At the EAM (force field) level, Au (+1.5% equibiaxial strain in (111)) shows an energy relative to the unstrained cell of 4.126 meV/atom and a mean in-plane stress, positive in tension of 2.491 GPa.

At the MACE-MPA-0 (machine-learned potential) level, Al2InN3 (space group I-4m2) (+1% (001) biaxial strain, out-of-plane dimension fixed) shows an energy relative to the unstrained cell of 2.870 meV/atom and a mean in-plane stress, positive in tension of 3.707 GPa.

According to rVV10, rhombohedral S2W (shear strain of +2.25% between the [11-20] and [0001] directions) has an energy relative to the unstrained cell of 0.424 meV/atom and a shear stress of 0.324 GPa.

According to PET-OMAD-S (machine-learned potential), AsGa2In2N3 (space group Pmm2) (+3.6% (010) biaxial strain, out-of-plane dimension fixed) has an energy relative to the unstrained cell of 30.89 meV/atom and a mean in-plane stress, positive in tension of 7.947 GPa.

According to r2SCAN, herzenbergite (SSn) (+2% strain along [001], no Poisson relaxation) has an energy relative to the unstrained cell of 0.898 meV/atom and a uniaxial stress, positive in tension of 0.543 GPa.

At the r2SCAN level, O6SbScSr2 (space group I4/m) (-0.8% equibiaxial strain in (110)) shows an energy relative to the unstrained cell of 1.846 meV/atom and a mean in-plane stress, positive in tension of -2.885 GPa.

At the non-SCC DFTB (tight binding) level, alpha-quartz O2Si (ε_[0001] = +1.5%, uniaxial) shows an energy relative to the unstrained cell of 0.586 meV/atom and a uniaxial stress, positive in tension of 1.012 GPa.

At the CHGNet 0.3.0 (machine-learned potential) level, CsNdS2 (space group P63/mmc) (-3% equibiaxial strain in (0001)) shows an energy relative to the unstrained cell of 7.733 meV/atom and a mean in-plane stress, positive in tension of -1.389 GPa.

According to MACE-MPA-0 (machine-learned potential), Al4NiRhRu2 (space group Pmm2) (-3% strain along [100], no Poisson relaxation) has an energy relative to the unstrained cell of 13.03 meV/atom and a uniaxial stress, positive in tension of -10.98 GPa.

According to rVV10, PtS3Se3Sn2 (space group P3m1) (ε_[0001] = +2.4%, uniaxial) has an energy relative to the unstrained cell of 0.955 meV/atom and a uniaxial stress, positive in tension of 0.555 GPa.

According to r2SCAN, Al4GaN5 (space group Imm2) (ε_[100] = +1%, uniaxial) has an energy relative to the unstrained cell of 0.986 meV/atom and a uniaxial stress, positive in tension of 3.257 GPa.

According to PBEsol, InGa2P3 (space group P3m1) (+0.8% biaxial strain in the (0001) plane) has an energy relative to the unstrained cell of 1.197 meV/atom and a mean in-plane stress, positive in tension of 1.296 GPa.

At the LDA level, Cd2SSe (space group P-4m2) (+3% equibiaxial strain in (110)) shows an energy relative to the unstrained cell of 6.344 meV/atom and a mean in-plane stress, positive in tension of 1.356 GPa.

According to PET-OMAD-S (machine-learned potential), Be2C3 (space group Pnnm) (ε_[010] = +1.2%, uniaxial) has an energy relative to the unstrained cell of 0.842 meV/atom and a uniaxial stress, positive in tension of 2.803 GPa.

According to r2SCAN, InAlSb2 (space group R3m) (+0.8% uniaxial strain along [11-20]) has an energy relative to the unstrained cell of 0.456 meV/atom and a uniaxial stress, positive in tension of 0.563 GPa.

At the MS-PBEl level, FeGaRhZr (space group F-43m) (+1.5% (001) biaxial strain, out-of-plane dimension fixed) shows an energy relative to the unstrained cell of 8.969 meV/atom and a mean in-plane stress, positive in tension of 6.503 GPa.